clean (0001) facet of Ru, reaction [C6H17N2Si]* + Hf(MeCp)2Me(OMe) → Me* + [C6H17N2Si]Hf(MeCp)2(OMe)* (Hf(MeCp)2Me(OMe) = methoxo(methyl)bis(methylcyclopentadienyl)hafnium) at a full inhibitor layer of bis(dimethylamino)dimethylsilane (bound by SiMe2(NMe2)2 → SiC6H17N2* + ½ H2; 1.9 per nm²), surface cell area 1.57 nm² by r2SCAN+rVV10 (remark: an unconfirmed saddle) → reacting Hf-N distance at the transition state 2.70 Å, reacting Hf-C distance at the transition state 2.71 Å, reacting C-Ru distance at the transition state 2.41 Å
clean (111) facet of Cu, reaction Hf(NMe2)4 → Hf(NMe2)3* + NMe2* (Hf(NMe2)4 = tetrakis(dimethylamido)hafnium) at a full inhibitor layer of acetylacetone (enol) (bound by Hacac → C5H7O2* + ½ H2; 2.7 per nm²), less one molecule per cell,, surface cell area 1.48 nm² by r2SCAN+rVV10 (remark: the inhibitors move aside, over an unknown barrier) → reacting Hf-N distance at the transition state 3.23 Å, reacting Hf-Cu distance at the transition state 2.74 Å, reacting N-Cu distance at the transition state 1.99 Å
amorphous Si3N4 with 4.3 NH2 and 4.3 NH per nm², reaction N-H* + HfCl4 → N-HfCl3* + HCl at a full inhibitor layer of 2,2,6,6-tetramethyl-3,5-heptanedione (enol) (bound by Hthd + NH2* → C11H19O2* + NH3; 1.7 per nm²), 1.16 nm² cell by r2SCAN+rVV10 (remark: one patch of a glass that a learned potential made; the slab has a lower form) → reacting Hf-N distance at the transition state 2.06 Å, reacting N-H distance at the transition state 1.94 Å, reacting Hf-Cl distance at the transition state 3.41 Å, reacting H-Cl distance at the transition state 1.32 Å